Computed values

Formula & Case & Theory & Remark & Result \\
\hline
monoclinic (P21/c) HfO2 with Mg on 3.12% of the cation sites and compensating vacancies on 1.56% of the O sites & clamped to the polar phase's (111) plane at 0% biaxial strain, in its own lowest orientation, one quasi-random Hf31MgO63 cell & LDA & not checked against measurements; the monoclinic phase is strongly distorted & mean static permittivity (at fixed strain) 23.5; static permittivity normal to the film (at fixed strain, with its long axis at about 55° to the film's normal, its twofold axis at about 55° to the film's normal and the normal within its acute angle) 19.9; mean optical permittivity 4.89; lowest principal static permittivity (at fixed strain) 15.5; middle principal static permittivity (at fixed strain) 21.3; highest principal static permittivity (at fixed strain) 33.6 \\
(Al + Ta)-doped rutile TiO$_{2}$ (8-f.u. cell, Ti sites substituted with 1 Al and 1 Ta) & lowest-energy configuration found, (001) film under 0% biaxial strain, space group Cm, ideal rutile axes with a ≤ b, single domain at 0 K and constant strain & PBEsol & the same calculation in r2SCAN+rVV10 missed its lab check; the cell is polar, so this may be a frozen ferroelectric's response; undoped rutile TiO2 comes out much too soft & mean static permittivity 119; static permittivity normal to the film 108; static permittivity along a 124; static permittivity along b 124; static permittivity along c 108 \\
Ba/Nb co-substituted ZrO$_{2}$ (monoclinic, P21/c) with cation fractions of 3.12% and 6.25%, respectively & fully relaxed Zr$_{29}$Nb$_{2}$BaO$_{64}$ supercell, one special quasi-random structure & PBEsol & - & mean static permittivity (at fixed strain) 22.5; lowest principal static permittivity (at fixed strain) 17.8; middle principal static permittivity (at fixed strain) 23.8; highest principal static permittivity (at fixed strain) 25.7 \\
Sc-doped polar orthorhombic Hf$_{0.5}$Zr$_{0.5}$O$_{2}$ (Pca2₁) with Sc on 6.25% of cation sites and charge-compensating vacancies on 1.56% of O sites & (111)-oriented film at -3% biaxial strain, single Hf$_{15}$Zr$_{15}$Sc$_{2}$O$_{63}$ special quasirandom structure & r²SCAN+rVV10 & not checked against measurements & mean static permittivity (at fixed strain) 21.8; static permittivity normal to the film (at fixed strain) 22.8; mean optical permittivity 4.87; static permittivity along the long axis a (at fixed strain) 18.6; static permittivity along b (at fixed strain) 22.0; static permittivity along the polar axis c (at fixed strain) 24.9 \\